formula, space group, case, theory, formation energy from the elements [eV per atom], experiment
SrZn3ZrN4, #84, -, r2SCAN, -0.7, -
CsCd2Br5, Cmmm, -, HSE06+D3, -1.2, -
CdIn4I2Br4, #128, -, r2SCAN+rVV10, -0.7, -
celsian (BaAl2Si2O8), -, -, r2SCAN, -3.3, BaAl2Si2O8 (phase not stated): formation enthalpy -4222.1 kJ/mol (298 K)
NaBaCeSbO6, #216, -, r2SCAN+rVV10, -2.7, -
KSbSe2, #166, -, r2SCAN, -0.8, -
NbSbHS2, P-6m2, -, vdW-DF-cx, -0.6, -
K3TaTe2Se2, #42, -, r2SCAN+rVV10, -1.1, -
Rb2SnF6, Fm-3m, -, r2SCAN, -3.0, -
LiMgAg2, #225, -, r2SCAN, -0.2, -
TiTeS, #156, -, vdW-DF3-opt2, -1.1, -
paratellurite (TeO2), -, -, r2SCAN+rVV10, -1.1, formation enthalpy -77.3 kcal/mol (298 K)
Ta2Be2Ge, #127, no spin, r2SCAN, -0.2, -
Th2Be2AlSi, #187, -, r2SCAN, -0.4, -
LiNbTe2, P-3m1, -, r2SCAN, -0.7, -
AgGaGeSe4, #82, -, r2SCAN+rVV10, -0.4, -